vdW-DF3-opt2 gives a neutral Ge-on-Sn antisite in SnGe5Si2 (space group Pm) (32-atom cell, from the pure elements) (remark: doubtful: it includes the strain energy of another functional's geometry) an E$_{form}$ of -0.39 eV.